time-dependent r2SCAN run on AuCrS2 (gold chromium sulfide) (R-3m) finished: main peak position of the TDDFT energy-loss function = 21.9 eV
time-dependent r2SCAN run on RaVS3 (radium vanadium sulfide) (Cmc21) finished: main peak position of the TDDFT energy-loss function = 22.6 eV
time-dependent r2SCAN run on Tl2TcCl6 (thallium technetium chloride) (Fm-3m) finished: main peak position of the TDDFT energy-loss function = 21.6 eV
time-dependent r2SCAN run on MgC4N2H4Cl2 (Cmmm) finished: main peak position of the TDDFT energy-loss function = 22.9 eV
time-dependent r2SCAN run on CsAg6Cl12 (cesium silver chloride) (R-3) finished: main peak position of the TDDFT energy-loss function = 22.2 eV
time-dependent r2SCAN run on Na3AlP2 (sodium aluminum phosphide) (Ibam) finished: main peak position of the TDDFT energy-loss function = 13.4 eV
time-dependent r2SCAN run on MnCN2 (manganese carbodiimide) (R-3m) finished: main peak position of the TDDFT energy-loss function = 22.6 eV
time-dependent r2SCAN run on ZrNbC2 (zirconium niobium carbide) (R-3m) finished: main peak position of the TDDFT energy-loss function = 22.5 eV